r2SCAN (VASP, relaxed, k points: 3) run on B substituting for Si in the film (site 1, 2 Ti and 4 Si neighbors) of the amorphous Ti0.50Si0.50/Si contact (wide sample 4) finished: segregation energy with respect to a bulk site = -1.08 eV, Φ_Bn shift = -0.006 eV, volume change on adding the dopant = -9.01 Å^3
HSE06 + spin-orbit coupling run on P-doped Si0.5Ge0.5/a-Ti0.50(Si,Ge)0.50 junction (wide sample 4, dopant on Si site 3 in layer 5, 4 neighboring Si) finished: segregation energy with respect to a bulk site = -0.59 eV, Φ_Bn shift = -0.375 eV
r2SCAN (our DFT code, on VASP's structure, k points: 4) run on As for Si in plane 1 (site 3, with 6 Ti and 2 Si as neighbours) at a contact of amorphous Ti0.50Si0.50 on Si, sample 11 finished: segregation energy with respect to a bulk site = -0.86 eV, Φ_Bn shift = -0.032 eV